With r2SCAN+rVV10 with HSE06 band edges, we obtain for F-43m GaP(110) on F-43m GaAs(110) (remark: this method missed its lab check) a conduction offset (film less substrate) of 0.31 eV.

With r2SCAN+rVV10, we obtain for a film of cubic CdS(100) on cubic InAs(100), coincidence cell 4 (remark: this method missed its lab check) a conduction offset (film less substrate) of 0.64 eV.

Calculations on a film of cubic AlP(100) on cubic GaP(100), coincidence cell 2 with HSE06 (remark: this method missed its lab check) yield a conduction offset (film less substrate) of -0.56 eV.

Calculations on Fd-3m Ge(110) on F-43m InP(110) with r2SCAN+rVV10 (remark: this method missed its lab check) yield a conduction offset (film less substrate) of 0.10 eV. In experiments on the interface of Ge with InP, the conduction band offset is 0.04 eV (in size, (110) face, amorphous Ge overlayer, photoemission).

Calculations on a film of cubic CdS(110) on cubic ZnTe(110) with r2SCAN+rVV10 with HSE06 band edges (remark: this method missed its lab check) yield a conduction offset (film less substrate) of -1.20 eV.

Calculations on a film of cubic CdS(110) on cubic BeTe(110) with r2SCAN+rVV10 with HSE06 band edges (remark: this method missed its lab check) yield a conduction offset (film less substrate) of -1.64 eV.

Calculations on a film of cubic ZnTe(100) on cubic InAs(100), coincidence cell 3 with HSE06 (remark: this method missed its lab check) yield a conduction offset (film less substrate) of 1.94 eV.

With r2SCAN+rVV10 with dielectric-dependent hybrid r2SCAN band edges, we obtain for a film of cubic Si(110) on cubic AlP(110) (remark: this method missed its lab check) a conduction offset (film less substrate) of -0.17 eV.

Calculations on a film of cubic Si(110) on tetragonal CuGaSe2(110) with r2SCAN+rVV10 (remark: this method missed its lab check) yield a conduction offset (film less substrate) of 0.10 eV.

With r2SCAN+rVV10, we obtain for F-43m CdSe(110) on F-43m GaSb(110) (remark: this method missed its lab check) a conduction offset (film less substrate) of -0.70 eV.

With r2SCAN+rVV10, we obtain for a film of cubic AlAs(110) on cubic ZnSe(110) (remark: this method missed its lab check) a conduction offset (film less substrate) of 0.39 eV.

Calculations on a film of cubic AlSb(110) on cubic CdSe(110) with r2SCAN+rVV10 with dielectric-dependent hybrid r2SCAN band edges (remark: this method missed its lab check) yield a conduction offset (film less substrate) of 1.29 eV.

Calculations on a film of cubic ZnTe(100) on cubic InP(100), coincidence cell 2 with r2SCAN+rVV10 (remark: this method missed its lab check) yield a conduction offset (film less substrate) of 1.18 eV.

With r2SCAN+rVV10 with dielectric-dependent hybrid r2SCAN band edges, we obtain for a film of cubic GaP(110) on tetragonal CuGaSe2(110) (remark: this method missed its lab check) a conduction offset (film less substrate) of 0.66 eV.

With r2SCAN+rVV10 with dielectric-dependent hybrid r2SCAN band edges, we obtain for F-43m ZnS(110) on I-42d CuAlS2(110) (remark: this method missed its lab check) a conduction offset (film less substrate) of -0.34 eV.

With r2SCAN+rVV10 with dielectric-dependent hybrid r2SCAN band edges, we obtain for F-43m AlSb(110) on F-43m GaSb(110) (remark: this method missed its lab check) a conduction offset (film less substrate) of 0.60 eV. In the lab, the interface of GaSb with AlSb shows a conduction band offset of 0.49 eV (AlSb's edge is the higher).

With r2SCAN+rVV10 with dielectric-dependent hybrid r2SCAN band edges, we obtain for a film of tetragonal CuAlTe2(110) on cubic ZnTe(110) (remark: this method missed its lab check) a conduction offset (film less substrate) of 0.25 eV.

Calculations on a film of cubic BeTe(100) on cubic GaAs(100), coincidence cell 2 with r2SCAN+rVV10 (remark: this method missed its lab check) yield a conduction offset (film less substrate) of 1.23 eV.

Calculations on a film of cubic GaP(110) on cubic Ge(110) with r2SCAN+rVV10 with dielectric-dependent hybrid r2SCAN band edges (remark: this method missed its lab check) yield a conduction offset (film less substrate) of 0.56 eV. Experiment gives the interface of Ge with GaP a conduction band offset of 0.77 eV (in size, (110) face, amorphous Ge on GaP(110), photoemission).

With r2SCAN+rVV10, we obtain for a film of cubic AlAs(110) on cubic AlP(110) (remark: this method missed its lab check) a conduction offset (film less substrate) of 0.44 eV.

With r2SCAN+rVV10 with dielectric-dependent hybrid r2SCAN band edges, we obtain for Fd-3m Ge(100) on Fd-3m Si(100), fit 2 (remark: this method missed its lab check) a conduction offset (film less substrate) of 0.24 eV. When the interface of Si with Ge is measured, the conduction band offset is 0.05 eV (in size, (001) face, Ge deposited by CVD on (001) Si, probably not pseudomorphic, reverse-bias capacitance).

Calculations on a film of cubic AlSb(110) on cubic InAs(110) with r2SCAN+rVV10 with dielectric-dependent hybrid r2SCAN band edges (remark: this method missed its lab check) yield a conduction offset (film less substrate) of 1.56 eV. As measured, the interface of AlSb with InAs has a conduction band offset of 1.36 eV (AlSb's edge is the higher, 298 K).

Calculations on a film of cubic BeTe(110) on cubic Ge(110) with r2SCAN+rVV10 with HSE06 band edges (remark: this method missed its lab check) yield a conduction offset (film less substrate) of 0.61 eV.

With r2SCAN+rVV10 with HSE06 band edges, we obtain for a film of cubic AlP(110) on tetragonal CuGaS2(110) (remark: this method missed its lab check) a conduction offset (film less substrate) of -0.03 eV.

Calculations on a film of cubic CdSe(100) on cubic InAs(100), coincidence cell 3 with r2SCAN+rVV10 with HSE06 band edges (remark: this method missed its lab check) yield a conduction offset (film less substrate) of 0.56 eV.

Calculations on a film of tetragonal CuInSe2(110) on cubic GaAs(110) with r2SCAN+rVV10 with HSE06 band edges (remark: this method missed its lab check) yield a conduction offset (film less substrate) of -0.84 eV.

Calculations on a film of cubic CdSe(110) on tetragonal CuGaTe2(110) with r2SCAN+rVV10 with HSE06 band edges (remark: this method missed its lab check) yield a conduction offset (film less substrate) of -0.87 eV.

Calculations on a film of cubic InP(110) on cubic GaSb(110) with HSE06 (remark: this method missed its lab check) yield a conduction offset (film less substrate) of -0.34 eV.

With r2SCAN+rVV10 with dielectric-dependent hybrid r2SCAN band edges, we obtain for a film of tetragonal CuAlS2(110) on cubic BeSe(110) (remark: this method missed its lab check) a conduction offset (film less substrate) of -0.18 eV.

With HSE06, we obtain for a film of cubic Ge(110) on tetragonal CuInSe2(110) (remark: this method missed its lab check) a conduction offset (film less substrate) of 0.70 eV. Experimentally, the interface of Ge with CuInSe2 has a conduction band offset of 0.25 eV (Ge's edge is the higher, amorphous Ge on fractured CuInSe2, staggered gaps, photoemission).